Computed values

When CoPTe in Pmn21 is calculated with r²SCAN, the cobalt 3d occupation number per atom is 7.9, the DOS-weighted average of E − EF over occupied Co 3d states is -2.42 eV, the phosphorus 3p occupation number per atom is 3.6, the DOS-weighted average of E − EF over occupied P 3p states is -4.05 eV, the tellurium 5s occupation number per atom is 1.8 and the DOS-weighted average of E − EF over occupied Te 5s states is -12.51 eV.
We ran r2SCAN+rVV10 on Ca8Bi4H2O in I4/mmm and found that its bismuth 6s occupation number per atom is 1.8, its centroid of the occupied Bi 6s PDOS (E_VBM = 0) is -10.19 eV, its bismuth 6p occupation number per atom is 4.9, its centroid of the occupied Bi 6p PDOS (E_VBM = 0) is -1.57 eV, its oxygen 2p occupation number per atom is 5.4 and its centroid of the occupied O 2p PDOS (E_VBM = 0) is -4.00 eV.
When CuMnNbS4 in Imma, no. 74 is calculated with r²SCAN, the copper 3d occupation number per atom is 9.6, the DOS-weighted average of E − EF over occupied Cu 3d states is -2.47 eV, the manganese 3d occupation number per atom is 5.3, the DOS-weighted average of E − EF over occupied Mn 3d states is -3.34 eV, the niobium 4d occupation number per atom is 3.8 and the sulfur 3p occupation number per atom is 4.7.
We ran r2SCAN+rVV10 on C16H24B2P2 in P-1, no. 2 and found that its phosphorus 3p occupation number per atom is 2.7 and its centroid of the occupied P 3p PDOS (E_VBM = 0) is -4.33 eV.
We ran r²SCAN on Ca8Pd2Au in Cm and found that its palladium 4d occupation number per atom is 9.7, its DOS-weighted average of E − EF over occupied Pd 4d states is -3.04 eV, its gold 5d occupation number per atom is 9.9 and its DOS-weighted average of E − EF over occupied Au 5d states is -4.85 eV.
We ran r²SCAN on K3Mg2CdH9 in P-3m1, no. 164 and found that its potassium 3p occupation number per atom is 6.0, its centroid of the occupied K 3p PDOS (E_VBM = 0) is -13.43 eV, its cadmium 4d occupation number per atom is 10, its centroid of the occupied Cd 4d PDOS (E_VBM = 0) is -7.91 eV, its hydrogen 1s occupation number per atom is 1.6 and its centroid of the occupied H 1s PDOS (E_VBM = 0) is -2.50 eV.
When Y4CoGa12 in Im-3m is calculated with r²SCAN, the yttrium 4d occupation number per atom is 2.4, the DOS-weighted average of E − EF over occupied Y 4d states is -2.70 eV, the cobalt 3d occupation number per atom is 8.0, the DOS-weighted average of E − EF over occupied Co 3d states is -1.49 eV, the gallium 4s occupation number per atom is 1.1 and the DOS-weighted average of E − EF over occupied Ga 4s states is -6.27 eV.
We ran r²SCAN on AlCrSe3 in Pnma, no. 62 and found that its aluminum 3p occupation number per atom is 1.7, its chromium 3d occupation number per atom is 4.7, its centroid of the occupied Cr 3d PDOS (E_VBM = 0) is -1.82 eV, its selenium 4p occupation number per atom is 4.6 and its centroid of the occupied Se 4p PDOS (E_VBM = 0) is -2.41 eV.
We ran r²SCAN on YPdGe2 in Immm, no. 71 and found that its yttrium 4d occupation number per atom is 2.1, its DOS-weighted average of E − EF over occupied Y 4d states is -2.79 eV, its palladium 4d occupation number per atom is 9.2, its DOS-weighted average of E − EF over occupied Pd 4d states is -4.18 eV, its germanium 4s occupation number per atom is 1.4 and its DOS-weighted average of E − EF over occupied Ge 4s states is -8.99 eV.
We ran r²SCAN on Mg5TiIr6 in Immm, no. 71 and found that its titanium 3d occupation number per atom is 2.8, its DOS-weighted average of E − EF over occupied Ti 3d states is -2.72 eV, its iridium 5d occupation number per atom is 8.4 and its DOS-weighted average of E − EF over occupied Ir 5d states is -2.27 eV.
When Pd8InGa2 in Immm, no. 71 is calculated with r²SCAN, the palladium 4d occupation number per atom is 9.3, the DOS-weighted average of E − EF over occupied Pd 4d states is -2.70 eV, the indium 5s occupation number per atom is 1.1, the DOS-weighted average of E − EF over occupied In 5s states is -6.27 eV, the indium 5p occupation number per atom is 1.9 and the DOS-weighted average of E − EF over occupied In 5p states is -3.71 eV.
We ran r²SCAN on Na2SiO3 in Cmc21 and found that its silicon 3p occupation number per atom is 0.9, its centroid of the occupied Si 3p PDOS (E_VBM = 0) is -3.84 eV, its oxygen 2p occupation number per atom is 5.2 and its centroid of the occupied O 2p PDOS (E_VBM = 0) is -2.09 eV.